| formula | method | remark | result |
|---|---|---|---|
| non-crystalline Ge32Sb12Se56 | r2SCAN+rVV10 | a learned potential made the glass | density 4.795 g/cm^3; modulus of elasticity in tension 22.7 GPa; mean number of nearest neighbours 2.77; avg. bond length 2.496 angstrom; ΔE_form -0.162 eV atom⁻¹ |
| amorphous Co77Zr18Al5 | r2SCAN | a learned potential made the glass | density 8.071 g/cm^3; mean number of nearest neighbours 12.4; avg. bond length 2.642 angstrom; ΔE_form -0.0533 eV atom⁻¹ |